First-principles data

Task: estimate the r2SCAN result for MgAl3Sc2Cd2 [Immm] (remark: doubtful: the cell and its end members may not have kept one structure).
Answer: E_mix (ref. Mg2ScCd and Al2ScCd, both I4/mmm) 17.10 meV atom⁻¹